Formula	Symmetry	Case	Functional	d(As–In) for the 3 closest In atoms [Å]	k_stretch(As–In) for the 3 nearest In atoms [eV/Å²]	As–In distance (4th nearest In atom) [Å]	Bond-stretching force constant k between As and its 4th closest In atom [eV/Å²]
wurtzite InN	P63mc	As on N's site, neutral	DFT (r2SCAN)	2.49	9.1	2.51	8.3